Computed values

* Sc2Pd3Ga (P-3m1): r²SCAN rms electron velocity at the Fermi level 4.55 10⁵ m/s, a-axis plasma frequency 4.12 eV, b-axis plasma frequency 4.12 eV, ω_p (E ∥ c) 4.55 eV
* SrPtIn (Pnma, #62): r²SCAN rms electron velocity at the Fermi level 5.48 10⁵ m/s, a-axis plasma frequency 3.45 eV, b-axis plasma frequency 4.69 eV, ω_p (E ∥ c) 3.40 eV
* SrMgPt (Pnma): r²SCAN rms electron velocity at the Fermi level 6.39 10⁵ m/s, a-axis plasma frequency 3.73 eV, b-axis plasma frequency 4.06 eV, ω_p (E ∥ c) 3.36 eV
* Ni6GaAs (P4/mmm): r²SCAN rms electron velocity at the Fermi level 1.87 10⁵ m/s, a-axis plasma frequency 2.22 eV, b-axis plasma frequency 2.22 eV, ω_p (E ∥ c) 1.96 eV
* KCu6P2 (P4/mmm): r²SCAN rms electron velocity at the Fermi level 6.22 10⁵ m/s, a-axis plasma frequency 5.58 eV, b-axis plasma frequency 5.58 eV, ω_p (E ∥ c) 1.27 eV
* K₃Sr (Pm3̄m, #221): r²SCAN rms electron velocity at the Fermi level 6.99 10⁵ m/s, a-axis plasma frequency 4.06 eV, b-axis plasma frequency 4.06 eV, ω_p (E ∥ c) 4.06 eV
* ordered YSe₀.₇₅S₀.₂₅ (I4/mmm, #139): r²SCAN rms electron velocity at the Fermi level 7.80 10⁵ m/s, a-axis plasma frequency 6.19 eV, b-axis plasma frequency 6.19 eV, ω_p (E ∥ c) 4.50 eV
* Nb2InB (P63/mmc): r²SCAN rms electron velocity at the Fermi level 4.84 10⁵ m/s, a-axis plasma frequency 3.00 eV, b-axis plasma frequency 3.00 eV, ω_p (E ∥ c) 3.03 eV
* CaPd₄Si₃ (P2₁/m, #11): r²SCAN rms electron velocity at the Fermi level 4.72 10⁵ m/s, a-axis plasma frequency 2.95 eV, b-axis plasma frequency 4.74 eV, ω_p (E ∥ c) 2.81 eV
* BaMg₄Pd (Pmma, #51): r²SCAN rms electron velocity at the Fermi level 5.53 10⁵ m/s, a-axis plasma frequency 4.49 eV, b-axis plasma frequency 4.52 eV, ω_p (E ∥ c) 2.94 eV
* Sc₂AlB₂ (Cmmm, #65): r²SCAN rms electron velocity at the Fermi level 5.45 10⁵ m/s, a-axis plasma frequency 4.92 eV, b-axis plasma frequency 3.28 eV, ω_p (E ∥ c) 3.31 eV
* BaSrZrNbO₆ (F4̄3m, #216): r²SCAN rms electron velocity at the Fermi level 5.29 10⁵ m/s, a-axis plasma frequency 3.46 eV, b-axis plasma frequency 3.46 eV, ω_p (E ∥ c) 3.46 eV
* Ti₄C₃ (C2/m, #12): r²SCAN rms electron velocity at the Fermi level 3.48 10⁵ m/s
* Cu₂Al₃ (P3̄m1, #164): r²SCAN rms electron velocity at the Fermi level 10.67 10⁵ m/s, a-axis plasma frequency 6.42 eV, b-axis plasma frequency 6.42 eV, ω_p (E ∥ c) 5.79 eV
* LiSc₂Ir (Fm3̄m, #225): r²SCAN rms electron velocity at the Fermi level 4.30 10⁵ m/s, a-axis plasma frequency 4.01 eV, b-axis plasma frequency 4.01 eV, ω_p (E ∥ c) 4.01 eV
* Li₂PdAl (F4̄3m, #216): r²SCAN rms electron velocity at the Fermi level 9.46 10⁵ m/s, a-axis plasma frequency 7.64 eV, b-axis plasma frequency 7.64 eV, ω_p (E ∥ c) 7.64 eV